DFT results

At the r2SCAN on HSE06 geometries level, Ba on Hf's site next to W on Hf's site in monoclinic HfO2 in P21/c (charge +1, spin 1/2, about C1 symmetry) (remark: a lower, rearranged state exists) shows a N↑ − N↓ summed over all Ba atoms of 0.02 electrons, a N↑ − N↓ summed over all Hf atoms of -0.03 electrons, a N↑ − N↓ summed over all O atoms of 1.00 electrons and a N↑ − N↓ summed over all W atoms of 0.00 electrons.